Computed values

β-gallium oxide, H in an interstitial position next to a Ga vacancy, Ga site with O coordination number 4 and average bond distance 1.84 Å, supercell moment 1 μB for charge -1, 0 μB for charge -2, metastable atomic arrangement for charge -1
functional: r²SCAN
remark: such values missed their lab check
effective vibrational energy ħΩ of the charge -1 state along the -1/-2 configuration coordinate: 30 meV
Franck–Condon energy EFC in final charge state -2, from the ground-state geometry of initial charge state -1: 1.05 eV
Huang–Rhys factor in charge state -2, starting from the geometry of charge state -1: 23
effective vibrational energy ħΩ of the charge -2 state along the -1/-2 configuration coordinate: 40 meV
0 K emission peak width (FWHM) for capture of a CBM electron by the -1 charge state: 0.57 eV